Computed values

Y2CF2, (11-20) film, about 7 Å thick (on the ordered crystal's own axes) by HSEsol => calculated E$_{g}$ 1.86 eV
tetragonal Cs$_{2}$PtF$_{4}$Cl$_{2}$ (space group I4/mmm), (100) face, 3.5 Å film by HSE12 => E$_{vac}$ − E$_{VBM}$ 7.90 eV
cubic Nb$_{6}$RhAu (space group Pm$\bar{3}$), Cd substitutional on Au, 1 in 4 by r²SCAN => electronic density of states near the Fermi level (within about 0.4 eV) 0.935 states/eV per atom
monoclinic Sr$_{4}$Mg$_{2}$BiP$_{3}$ (space group Cm) by GGA-PBEsol => speed of sound (longitudinal, polycrystalline) 4.349 km s⁻¹, transverse acoustic velocity v$_{T}$ in polycrystalline form 2.520 km s⁻¹, elastic-constant Debye temperature T$_{D}$ 273.2 K
hexagonal V$_{2}$CGe (space group P6$_{3}$/mmc) by GAM => electronic density of states near the Fermi level (within about 0.2 eV) 0.659 states/eV per atom
monoclinic Bi$_{3}$GaS$_{3}$Se$_{3}$ (space group Pm) by LDA (remark: doubtful: it includes the strain energy of another functional's geometry) => formation energy -0.40 eV atom⁻¹
rhombohedral ordered GaP$_{0.4}$Sb$_{0.6}$ (space group R3m), (11$\bar{2}$0) face, 8.3 Å film by GGA-PBEsol => electron affinity χ 4.09 eV
rhombohedral Zr$_{3}$TaC$_{2}$N$_{2}$ (space group R$\bar{3}$m) by HSE06 => electronic density of states near the Fermi level (within about 0.2 eV) 0.261 states/eV per atom
trigonal Mo$_{2}$SSe$_{2}$Te (space group P3m1), neutral S vacancy, 24-atom cell, from the pure elements by rSCAN (remark: doubtful: it includes the strain energy of another functional's geometry) => defect formation enthalpy ΔH$_{f}$ 3.49 eV
BaVAs2O8 (space group C2/m), (100) surface, 12.3 Å film by r²SCAN => work function φ 6.46 eV
orthorhombic HfNbN$_{2}$ (space group Pbcm), (110) face, 8.0 Å film by r²SCAN => work function φ 3.61 eV
wolframite-type gallium tantalate (space group P2/c), (001) face, 12.4 Å film by optB86b-vdW => E$_{vac}$ − E$_{VBM}$ 7.06 eV
InAlBP3 (space group Imm2), (010) surface, 5.5 Å film by LDA => calculated E$_{g}$ 0.00 eV
TaTiSi$_{2}$, (11$\bar{2}$0) thin film, about 7 Å thick ({110} on the underlying cubic axes), with Al for the outermost Si by r²SCAN+rVV10 => electronic density of states near the Fermi level (within about 0.2 eV) 0.817 states/eV per atom
tetragonal AuAg$_{2}$In (space group I4/mmm), neutral Au vacancy, 36-atom cell by GGA-PBEsol => electronic density of states near the Fermi level (within about 0.4 eV) 0.296 states/eV per atom
monoclinic V$_{2}$MoTe$_{6}$ (space group C2/m), two-dimensional (2D) nanosheet, 2 layers by HSEsol => calculated E$_{g}$ 0.00 eV